Formula & Symmetry & Case & Theory & Volume [Å³ per atom] \\
\hline
Sc$_{4}$Au$_{3}$In & R$\bar{3}$m & -2% biaxial strain in the (10-10) plane & PET-OMat-S (machine-learned potential) & 20.1 \\